r²SCAN+rVV10 gives the band of the O-H stretch of hydrogen-bonded OH bonded to Si (the lower in wavenumber of 2 such; one mode per cell) at the reacting site after the step O-SiH2I* + H2O → O-SiH2(OH)* + HI (earlier: SiH2I2 binds at O-H and loses I as HI) on Q³ α-cristobalite SiO₂(101) surface (4.9 SiOH nm⁻²) (cell covering 1.6 square nanometres) (remark: the product may have lower forms) a bond length averaged over the stretching bonds of 0.980 Å, a k∥ (Cartesian, interatomic, along the bond) of 41.0 eV/Å² and a d(H···O) of 1.81 Å.
r²SCAN+rVV10 predicts that the band of the antisymmetric Si-H stretch of SiH3 bonded to Si (one mode per cell) at the reacting site after the step Si2H6(g) → Si2H5* + H* (at two bonded surface atoms (bare Ge and bare Ge)) on otherwise H-covered Si(110) (1.3 nm² cell) (remark: the product may have lower forms) has a bond length averaged over the stretching bonds of 1.483 Å and a k∥ (Cartesian, interatomic, along the bond) of 16.9 eV/Å².